wurtzite GaN [P63mc], As on N's site next to Fe on Ga's site, charge +1, spin 2, about C3v symmetry, nucleus: N with 4 Ga at 1.97 to 2.00 Å, 2.66 Å from the atom with the most spin by r2SCAN on HSE06 geometries (remark: may be spin-contaminated; in a test radical the isotropic part was over 25% off the all-electron value) → isotropic ¹⁴N hyperfine coupling a 1.03 MHz, axial ¹⁴N hyperfine coupling b (A∥ = a + 2b) 0.37 MHz
gas-phase dissociative ionization e⁻ + PhNMe2 → Ph + NMe2⁺ (rearranged) + 2 e⁻, parent molecule: N,N-dimethylaniline by ωB97M-V//ωB97X-D3(BJ) → thermochemical threshold energy at 0 K 9.76 eV
the reaction Al(CH3CH(CH2)CH3)3Cl* → Al(CH3CH(CH2)CH3)3* + Cl* on Al-terminated Ni2Al3(10-11) by optB88-vdW//rev-vdW-DF2 (remark: this method puts whole depositions too far uphill) → reaction energy (each species adsorbed separately) -0.10 eV
cubic indium phosphide [F-43m], primary P recoil, 144-atom cell, T = 0 K, struck atom bound to 4 In atoms, initial momentum tilted about 3° from [111] and 68° from the direction of a bonding partner, In atom 4.4 Å forward along the recoil axis at a lateral offset of 2.2 Å by r2SCAN molecular dynamics → farthest excursion of the struck atom (after a recoil of 6.91 eV) 2.53 Å, farthest excursion of the struck atom (after a recoil of 8.29 eV) 2.89 Å, farthest excursion of the struck atom (after a recoil of 9.09 eV) 3.85 Å, farthest excursion of the struck atom (after a recoil of 9.95 eV) 5.25 Å
SiH2I2(ads) → SiHI2(ads) + H(ads) on Si-terminated NbSi2(10-12), N(CH3)2-precovered at 3.9 nm⁻², slab area 1.53 × 10⁻¹⁴ cm² per cell by harmonic transition-state theory on optB88-vdW//rev-vdW-DF2 (remark: the same calculation in rev-vdW-DF2 missed its lab check on clean surfaces' barriers; an adsorbed state may be short-lived; it may split as it lands; the surface itself rearranges; the layer rearranges into a higher form than its reference, and a lower one may exist; only an estimate, as no saddle converged) → log10 of the forward rate constant in s⁻¹ (200 °C) 5.5, log10 of the forward rate constant in s⁻¹ (300 °C) 6.6, log10 of the forward rate constant in s⁻¹ (400 °C) 7.5
BAs (F-43m) with O on 6.25% of the As sites (2.3×10²¹ cm⁻³), periodic array of neutral dopants, at the undoped r2SCAN lattice, site symmetry mm2, no spin-orbit coupling by r²SCAN (remark: not checked against measurements; the valence band edge is ill-defined) → computed mean energy of the second-lowest majority-spin impurity band in the gap (above the valence band edge) 0.66 eV, computed bottom of the second-lowest majority-spin impurity band in the gap (above the valence band edge) 0.42 eV, computed top of the second-lowest majority-spin impurity band in the gap (above the valence band edge) 0.99 eV, filling of the second-lowest majority-spin impurity band in the gap 0.0 %, share on O of the second-lowest majority-spin impurity band in the gap 4 %, share on O's neighbors of the second-lowest majority-spin impurity band in the gap 52 %
rutile tin dioxide, tin-site aluminum neighboring tin-site zinc, charge -2, spin 1/2, about Cs symmetry, nucleus: O with 1 Al at 2.01 Å and 1 Sn at 2.15 Å, with the most spin by HSE → isotropic ¹⁷O hyperfine coupling a -51.4 MHz, axial ¹⁷O hyperfine coupling b (A∥ = a + 2b) -134 MHz, quadrupole coupling eQVzz/h of ¹⁷O -14.3 MHz, field-gradient asymmetry η 0.41, net spin on the atom (in its Voronoi cell) 0.922 electrons, net s spin on the atom (in its PAW sphere) 0.013 electrons
amorphous GaZnO_x (Ga/Zn = 1/2), O atom (bonded to 2 Ga and 1 Zn; 2.86 Å from the defect) at an O vacancy holding one H (charge -1; as H on metal; the missing O was bonded to 1 Ga and 2 Zn; nearest metals Zn at 1.3 Å, Zn at 2.0 Å, Ga at 2.7 Å, Ga at 3.2 Å and Ga at 3.4 Å) by r²SCAN (remark: not checked against measurements; a learned potential made the glass; metals trap two of the electrons, and in HSE06 such forms are almost never as stable as charge +1; without the cell's charged background, about 0.2 eV higher per unit of positive charge; with the core hole its sign may differ) → initial-state O 1s binding-energy shift (relative to its element's mean in the defect-free film) 0.29 eV, initial-state O 1s binding-energy shift (relative to the same atom without the defect) -0.01 eV
m-zirconia, zirconium-site scandium neighboring zirconium-site scandium, charge 0, atom: Sc with 7 O at 2.08 to 2.31 Å, part of the defect by PBEsol ΔSCF on r2SCAN geometries (remark: such values missed their lab check, which had only other elements) → core-level Sc 2p binding-energy shift (relative to Sc on Zr's site at charge -1) 0.28 eV
monoclinic hafnium oxide, hafnium-site calcium neighboring a missing oxygen atom, charge +1, spin 1/2, on the O site with 3 Hf at a mean 2.08 Å, about C1 symmetry, nucleus: O with 2 Hf at 1.98 to 2.06 Å and 1 Ca at 2.25 Å, 2.81 Å from the atom with the most spin by PBEsol on HSE06 geometries (remark: this charge is never the stable one) → isotropic ¹⁷O hyperfine coupling a -5.42 MHz, axial ¹⁷O hyperfine coupling b (A∥ = a + 2b) -11.8 MHz, quadrupole coupling eQVzz/h of ¹⁷O 1.77 MHz, net spin on the atom (in its Voronoi cell) 0.075 electrons
wurtzite beryllium oxide [P63mc], beryllium-site boron neighboring beryllium-site lithium, ground-state configuration in each charge state by r²SCAN (remark: the pair may not be bound; its two charges lie on unlike sites or axes; not checked against measurements) → transition level above valence band (0/-2) 7.16 eV, pressure coefficient of the transition level's height above the valence band (0/-2) 30 meV/GPa, pressure coefficient of the transition level's depth below the conduction band (0/-2) 20 meV/GPa
quartz (silica) [P3221], silicon-site zirconium neighboring interstitial oxygen, charge -1, spin 1/2, about C1 symmetry, nucleus: O with 1 Si at 1.68 Å and 1 Zr at 2.05 Å, part of the defect, 2.04 Å from the atom with the most spin by HSE → principal ¹⁷O hyperfine value (smallest in size) 48.1 MHz, principal ¹⁷O hyperfine value (middle in size) 49.6 MHz, principal ¹⁷O hyperfine value (largest in size) -170 MHz, core-polarization part of the isotropic ¹⁷O hyperfine coupling 63.1 MHz